First-principles data

r2SCAN+rVV10 run on SrCo3B2 (P6/mmm, no. 191), neutral vacancy on the strontium sublattice, vs. pure elements, 36 atoms/cell finished: ΔEf = -0.04 eV
HSE12s run on Ba3As(11-20) (R-3m, no. 166), 9.2 Å thick film finished: mean density of states in a window of roughly ±0.2 eV centred on EF = 0.905 states/eV per atom
DFT-HSE06 run on NiPt5Al2 (I4/mmm, no. 139) finished: magnetization M = 0.22 μ_B/atom
DFT-r2SCAN run on PtPdZn4(100) (C2/m, no. 12), 12.2 Å thick film finished: surface energy = 1.03 J/m2
r2SCAN+SOC run on ordered PtSe1.2Te0.8 (P-3m1, no. 164), niobium on the platinum site (next to 3 Se and 3 Te), site fraction 1/20 finished: mean density of states in a window of roughly ±0.4 eV centred on EF = 0.358 states/eV per atom
r2SCAN+SOC run on Ga3Al2N2P3 (Cm, no. 8), oxygen on the nitrogen site (next to 2 Al and 2 Ga), site fraction 1/6 finished: calculated widest gap in the density of states around EF = 0.382 eV, calculated energy gap between occupied and unoccupied states = 0.000 eV
SG4 run on ZrCoSi(010) (Pnma, no. 62), 5.7 Å thick film finished: workfunction = 4.14 eV
DFT-PBEsol run on MnIr4(001) (I4/m, no. 87), 3.8 Å thick film (remark: not the ground state) finished: workfunction = 5.41 eV